Simulation summary

DyTbS2Cl2 (Pmm2) by r2SCAN+rVV10 → effective hole mass for density of states calculations 1.8 m_e, N_v at 300 K 6.1e+19 cm⁻³, splitting of the top two valence bands 0.10 eV
GaTeBr (Cmc21) by r2SCAN+rVV10 → effective hole mass for density of states calculations 0.89 m_e, N_v at 300 K 2.1e+19 cm⁻³, splitting of the top two valence bands 0.07 eV
ScTeBr (Pmmn) by r2SCAN+rVV10 → effective hole mass for density of states calculations 0.97 m_e, N_v at 300 K 2.4e+19 cm⁻³, splitting of the top two valence bands 0.67 eV
KBr·H2O (Pmma) by r2SCAN+rVV10 → effective hole mass for density of states calculations 4.4 m_e, N_v at 300 K 2.3e+20 cm⁻³, splitting of the top two valence bands 0.03 eV
TmSCl (Pmmn) by r2SCAN+rVV10 → effective hole mass for density of states calculations 3.2 m_e, N_v at 300 K 1.5e+20 cm⁻³, splitting of the top two valence bands 0.00 eV
GaBr (C2/m) by r2SCAN+rVV10 → effective hole mass for density of states calculations 0.59 m_e, N_v at 300 K 1.1e+19 cm⁻³, splitting of the top two valence bands 2.42 eV
Sc2OCl3 (C2/m) by r2SCAN+rVV10 → effective hole mass for density of states calculations 16 m_e, N_v at 300 K 1.7e+21 cm⁻³
Bi2BaO4 (C2/m) by r2SCAN+rVV10 → effective hole mass for density of states calculations 4.0 m_e, N_v at 300 K 2e+20 cm⁻³, splitting of the top two valence bands 0.16 eV
BiSbI6 (C2) by r2SCAN+rVV10 → effective hole mass for density of states calculations 4.1 m_e, N_v at 300 K 2.1e+20 cm⁻³, splitting of the top two valence bands 0.27 eV
CoNiP2S6 (C2) by r2SCAN+rVV10 → effective hole mass for density of states calculations 4.7 m_e, N_v at 300 K 2.6e+20 cm⁻³, valence-band separation E_v1 − E_v2 within the VBM spin channel 0.00 eV
HfSe3 (P21/m) by r2SCAN+rVV10 → effective hole mass for density of states calculations 1.7 m_e, N_v at 300 K 5.8e+19 cm⁻³, splitting of the top two valence bands 0.00 eV
Bi2OF4 (C2/c) by DFT-r2SCAN → effective hole mass for density of states calculations 6.2 m_e, N_v at 300 K 3.8e+20 cm⁻³, splitting of the top two valence bands 0.27 eV
In2ZnCl2F2 (C2/m) by r2SCAN+rVV10 → effective hole mass for density of states calculations 1.3 m_e, N_v at 300 K 3.8e+19 cm⁻³, splitting of the top two valence bands 1.15 eV
Sn2GaInS5 (Cmc21) by r2SCAN+rVV10 → effective hole mass for density of states calculations 0.73 m_e, N_v at 300 K 1.6e+19 cm⁻³, splitting of the top two valence bands 0.75 eV
CeCl2F2 (Cmmm) by r2SCAN+rVV10 → effective hole mass for density of states calculations 2.0 m_e, N_v at 300 K 7e+19 cm⁻³, splitting of the top two valence bands 0.10 eV
C4H12F10N2Th2 (P21/c) by r2SCAN+rVV10 → effective hole mass for density of states calculations 9.8 m_e, N_v at 300 K 7.7e+20 cm⁻³, splitting of the top two valence bands 0.00 eV